{"formula": "Sc3Pd2Mg", "sg": "P4/mmm", "case": "on the lattice of Sc3Pd2Zn", "xc": "DFT-HSE06", "remark": "doubtful: the average over energy may be far from the value at the Fermi level itself, and can even change the other way", "density of states within about 0.2 eV of the Fermi energy [states/eV per atom]": 0.556}
{"formula": "tetragonal MnFe2ZnN", "sg": "P4/mmm, tetragonal", "case": "+1% biaxial strain in the (110) plane", "xc": "DFT-PBEsol", "density of states within about 0.2 eV of the Fermi energy [states/eV per atom]": 0.813, "spin polarization P close to the Fermi level [%]": -12.95, "largest local spin magnetic moment μ_spin [Bohr magnetons]": 1.404, "total energy per atom referenced to zero strain [meV/atom]": 2.519, "average in-plane stress (σxx + σyy)/2 (tensile > 0) [GPa]": 4.043}
{"formula": "triclinic ZnCuSn2P3Sb", "sg": "P1, triclinic", "xc": "DFT-PBEsol", "density of states within about 0.2 eV of the Fermi energy [states/eV per atom]": 0.359}
{"formula": "orthorhombic LuRhPtAu", "sg": "Pmmm, orthorhombic", "xc": "SCAN+rVV10", "density of states within about 0.2 eV of the Fermi energy [states/eV per atom]": 0.727, "average Fermi velocity [10⁵ m/s]": 3.570}
{"formula": "rhombohedral Ru2Ag", "sg": "R32, rhombohedral", "xc": "DFT-PBEsol", "density of states within about 0.2 eV of the Fermi energy [states/eV per atom]": 1.450, "free-carrier plasma energy averaged over all directions [eV]": 2.868, "Drude ħω_p (ab-plane component) [eV]": 2.968, "ħω_p,c [eV]": 2.656, "orientationally averaged ρλ figure of merit [10⁻¹⁶ Ω m²]": 12.74, "(ρλ)_ab [10⁻¹⁶ Ω m²]": 12.43}
{"formula": "CaY2InS", "sg": "P4/mmm", "xc": "DFT-r2SCAN", "density of states within about 0.2 eV of the Fermi energy [states/eV per atom]": 0.432, "Voigt–Reuss–Hill shear modulus [GPa]": 37.94, "E_VRH [GPa]": 93.66, "single-crystal elastic constant C11 [GPa]": 158.9, "single-crystal elastic constant C12 [GPa]": 18.01, "single-crystal elastic constant C13 [GPa]": 11.85}
{"formula": "tetragonal LaRhP", "sg": "I41md, tetragonal", "xc": "DFT-r2SCAN", "density of states within about 0.2 eV of the Fermi energy [states/eV per atom]": 0.527}
{"formula": "orthorhombic IrRu2", "sg": "Immm, orthorhombic", "xc": "DFT-HSE06", "density of states within about 0.2 eV of the Fermi energy [states/eV per atom]": 0.741, "average Fermi velocity [10⁵ m/s]": 6.793}
{"formula": "hexagonal Y3PtAl3Sn2", "sg": "P-62m, hexagonal", "xc": "DFT-PBEsol", "density of states within about 0.2 eV of the Fermi energy [states/eV per atom]": 0.494}
{"formula": "cubic MoFeCoPb", "sg": "F-43m, cubic", "xc": "r2SCAN-L", "density of states within about 0.2 eV of the Fermi energy [states/eV per atom]": 0.783, "average Fermi velocity [10⁵ m/s]": 2.012, "spin polarization P close to the Fermi level [%]": 90.40, "largest local spin magnetic moment μ_spin [Bohr magnetons]": 1.390}
{"formula": "tetragonal MgCuZn", "sg": "I4mm, tetragonal", "xc": "DFT (LDA)", "density of states within about 0.2 eV of the Fermi energy [states/eV per atom]": 0.245, "average Fermi velocity [10⁵ m/s]": 11.24}
{"formula": "hexagonal MgAgSb", "sg": "P63mc, hexagonal", "xc": "DFT-r2SCAN", "density of states within about 0.2 eV of the Fermi energy [states/eV per atom]": 0.105}